DFT results

Calculations on In2PuO6 [P42/mnm] with r2SCAN yield a formation energy of -2.1 eV/atom.
With r2SCAN, we obtain for CaScCu2 [P4/mmm, #123] an absorption of a small sphere in water (400 to 700 nm) of 32 μm²/μm³ and an absorption of a small sphere in water (700 to 1350 nm) of 8.2 μm²/μm³.
With r2SCAN, we obtain for Ba2Pt7In12 [P-6, #174] a mean Bader charge (Ba) of 1.29 e, a mean Bader charge (Pt) of -1.31 e and a mean Bader charge (In) of 0.55 e.
With r2SCAN, we obtain for Nb3FeB7 [Cmcm, #63] an interband ε2 (0.5 eV) of 86, an interband ε2 (0.75 eV) of 76, an interband ε2 (1 eV) of 68, an interband ε2 (1.25 eV) of 49, an interband ε2 (1.5 eV) of 36 and an interband ε2 (2 eV) of 23.
Calculations on Rb3Tl3CaCl8 [R-3m, #166] with r2SCAN+rVV10 yield an electrons per atom (filled shells, Rb 4p) of 6.0, a band centre from the valence band top (filled shells, Rb 4p) of -9.09 eV, an electrons per atom (filled shells, Tl 6s) of 1.9, a band centre from the valence band top (filled shells, Tl 6s) of -2.86 eV, an electrons per atom (filled shells, Tl 6p) of 0.7 and an electrons per atom (filled shells, Cl 3p) of 5.7.
Calculations on Zn4SeS3 [R3m, #160] with r2SCAN yield a shear modulus of 34.1 GPa, a Young's modulus of 88.9 GPa, a Poisson ratio of 0.30, a density of 4.46 g/cm³, a hydrostatic bulk modulus of 74.7 GPa and a universal anisotropy index of 0.88.
Calculations on Rb5AuSb2 [R-3m, #166] with r2SCAN+rVV10 shifted to the HSE06 gap yield a refractive index at long wavelengths of 2.56, an electronic permittivity of 6.58, a refractive index at 589 nm of 3.58, a birefringence at long wavelengths of 0.578, a birefringence at 589 nm of 1.647 and an onset of direct absorption at 1 per μm of 1.96 eV.
With r2SCAN+rVV10, we obtain for BiSb2As [R3m, #160] an interband ε2 (0.5 eV) of 6.3, an interband ε2 (0.75 eV) of 20, an interband ε2 (1 eV) of 23, an interband ε2 (1.25 eV) of 23, an interband ε2 (1.5 eV) of 22 and an interband ε2 (2 eV) of 31.
Calculations on C5H4ClNO2 [P21/c] with r2SCAN+rVV10 yield a quadrupole coupling size (Cl) of 71.5 MHz and a highest NQR line (Cl) of 35.9 MHz.
Calculations on Ta2ZnC [P63/mmc, #194] with r2SCAN yield a field gradient Vzz (Ta) of 9.37 ×10²¹ V/m², a field gradient's asymmetry (Ta) of 0.00, a quadrupole coupling size (Ta) of 718 MHz, a highest NQR line (Ta) of 154 MHz, a field gradient Vzz (Zn) of -8.23 ×10²¹ V/m² and a field gradient's asymmetry (Zn) of 0.00.
With r2SCAN+U, we obtain for Na2VSiO4(CO3) [P21/m] an effective density of valence states at 300 K of 2e+20 per cm³, a distance to the next valence band of its spin of 0.14 eV and a distance to the valence top of the other spin of 1.23 eV.
With r2SCAN, we obtain for La2ScZn3Ga4 [P-4m2] a colour CIELAB (L*) of 81, a colour CIELAB (a*) of 2, a colour CIELAB (b*) of 2 and a colour CIELAB (C*) of 3.
With r2SCAN, we obtain for 6H-Ba3InRu2O9 a distance to the next valence band of its spin of 0.21 eV.
Calculations on Sc3Ru2Cd [P4/mmm, #123] with r2SCAN yield a mean Bader basin volume (Sc) of 11.0 Å³, a mean Bader basin volume (Ru) of 24.5 Å³ and a mean Bader basin volume (Cd) of 27.3 Å³.
With r2SCAN, we obtain for CaRh6Sn6 [Immm, #71] a reflectance (450 nm) of 43 %, a reflectance (550 nm) of 45 %, a reflectance (633 nm) of 54 % and a reflectance (650 nm) of 56 %.
Calculations on PdTeSe4 [C2/m, #12] with r2SCAN+rVV10 yield an elastic constant (C44) of 34.6 GPa, an elastic constant (C55) of 20.9 GPa, an elastic constant (C66) of 16.2 GPa, an elastic constant (C15) of -0.9 GPa, an elastic constant (C25) of 13.6 GPa and an elastic constant (C35) of 16.2 GPa.
Calculations on Pd3Zn [I4/mmm, #139] with r2SCAN yield a formation energy of -0.3 eV/atom.
Calculations on SrCo(PO4)2 [R-3, #148] with r2SCAN+U shifted to the HSE06 gap yield a calculated onset above band gap of 0.10 eV, an onset of direct absorption at 10 per μm of 2.62 eV, a direct absorption at 589 nm of 0.00 per μm and an efficiency of an ideal solar cell 0.5 μm thick by direct absorption of 11.4 %.
With r2SCAN+rVV10 shifted to the HSE06 gap, we obtain for GaSF [P3m1, #156] an onset of direct absorption at 1 per μm of 4.56 eV, a calculated onset above band gap of 0.01 eV, an onset of direct absorption at 10 per μm of 5.02 eV, a direct absorption at 589 nm of 0.00 per μm and an efficiency of an ideal solar cell 0.5 μm thick by direct absorption of 0.0 %.
Calculations on B1 aluminum nitride with r2SCAN + spin-orbit coupling yield a valence split off energy of 0.024 eV, a valence spin splitting of 0.00 meV, a valence spin splitting coefficient α of 0.00 eV Å, a conduction spin splitting of 0.00 meV and a conduction spin splitting coefficient α of 0.00 eV Å.
Calculations on La6IrCl11 [C2/m, #12] with r2SCAN+rVV10 yield a cohesive energy with spin-orbit coupling of 5.06 eV/atom.
With r2SCAN, we obtain for BaIrPdGa2 [P4/nmm, #129] a field gradient Vzz (Ba) of -0.49 ×10²¹ V/m², a field gradient's asymmetry (Ba) of 0.00, a quadrupole coupling size (Ba) of 2.82 MHz, a highest NQR line (Ba) of 1.41 MHz, a field gradient Vzz (Pd) of 10.0 ×10²¹ V/m² and a field gradient's asymmetry (Pd) of 0.00.
Calculations on Hf2TiRh [P4/mmm, #123] with r2SCAN yield a sizes of spin moments (with spin-orbit coupling, Ti) of 1.42 μB.
Calculations on MgFeF5 [C2/c, #15] with r2SCAN+U yield an electron density of states mass of 50 m_e, an effective density of conduction states at 300 K of 8.7e+21 per cm³, a distance to the next conduction band of its spin of 0.00 eV, a hole mass of 10 m_e, a hole density of states mass of 12 m_e and an effective density of valence states at 300 K of 1.1e+21 per cm³.